Computed values

## hexagonal Sc3RuCoAlGa3 (#174)
MACE-MPA-0 (machine-learned potential) results
GH: 58.82 GPa
E_VRH: 149.0 GPa
elastic stiffness constant C11: 194.9 GPa
elastic stiffness constant C12: 68.26 GPa
elastic stiffness constant C13: 74.80 GPa
elastic stiffness constant C33: 141.4 GPa

## tetragonal Sc4NbCo5 (#123)
PET-OMat-S (machine-learned potential) results
GH: 53.82 GPa
E_VRH: 140.0 GPa
elastic stiffness constant C11: 189.7 GPa
elastic stiffness constant C12: 86.23 GPa
elastic stiffness constant C13: 79.97 GPa
elastic stiffness constant C33: 181.7 GPa

## Y4TaN5 (I4)
PET-OMat-S (machine-learned potential) results
GH: 115.5 GPa
E_VRH: 275.8 GPa
elastic stiffness constant C11: 347.5 GPa
elastic stiffness constant C12: 87.34 GPa
elastic stiffness constant C13: 70.71 GPa
elastic stiffness constant C33: 228.1 GPa

## tetragonal Rb2VCl4Br2 (#139)
MACE-MPA-0 (machine-learned potential) results
GH: 4.65 GPa
E_VRH: 11.70 GPa
elastic stiffness constant C11: 18.07 GPa
elastic stiffness constant C12: 4.21 GPa
elastic stiffness constant C13: 4.95 GPa
elastic stiffness constant C33: 10.43 GPa